InGaZnO4 in the R3m structure with 11.1% Ti occupancy of the In positions (dopant density 1.4×10²¹ cm⁻³), crystal with Ga and Zn in separate layers, periodic array of neutral dopants, at the undoped r2SCAN lattice, no spin-orbit coupling
functional: TASK on r2SCAN geometries
remark: not checked against measurements; dopant states pin the Fermi level, so the carrier count is an estimate
mean energy of the lowest majority-spin Ti d level in the conduction band (above the valence band edge): 3.29 eV
bottom of the lowest majority-spin Ti d level in the conduction band (above the valence band edge): 3.20 eV
top of the lowest majority-spin Ti d level in the conduction band (above the valence band edge): 3.31 eV
occupation of the lowest majority-spin Ti d state in the CB: 92 %
share on Ti of the lowest majority-spin Ti d level in the conduction band: 85 %

ZnO (P63mc) with Ti on 6.25% of the Zn sites (2.6×10²¹ cm⁻³), periodic array of neutral dopants, at the undoped r2SCAN lattice, no spin-orbit coupling
functional: DFT-r2SCAN
remark: not checked against measurements
mean energy of the lowest majority-spin Ti d level in the conduction band (above the valence band edge): 2.99 eV
bottom of the lowest majority-spin Ti d level in the conduction band (above the valence band edge): 2.73 eV
top of the lowest majority-spin Ti d level in the conduction band (above the valence band edge): 3.12 eV
occupation of the lowest majority-spin Ti d state in the CB: 46 %
share on Ti of the lowest majority-spin Ti d level in the conduction band: 83 %